Calculations on half-Heusler IrHfSb (space group No. 216) with DFT (r2SCAN) yield a density of 13.13 g/cm³, an energy above competing phases of -277 meV/atom and a cohesive energy of 6.40 eV/atom. Calculations on monoclinic titanium aluminide (space group No. 12) with DFT (r2SCAN) yield a density of 3.86 g/cm³, a cohesive energy of 4.55 eV/atom and a states at Fermi level of 0.633 per eV per atom. In experiments on TiAl (L1_0, P4/mmm), the cohesive energy is 4.51 eV per atom. In experiments on TiAl (P4/mmm), the density is 3.91 g/cm³. With DFT (r2SCAN), we obtain for orthorhombic SnNi₃Ge (space group No. 51) a density of 8.88 g/cm³, an energy above competing phases of 19 meV/atom, a cohesive energy of 4.45 eV/atom and a states at Fermi level of 0.51 per eV per atom. With DFT (r2SCAN), we obtain for monoclinic Sc₄Ca₃O₉ (space group No. 12) a density of 3.80 g/cm³, an energy above competing phases of 29 meV/atom and a cohesive energy of 6.60 eV/atom.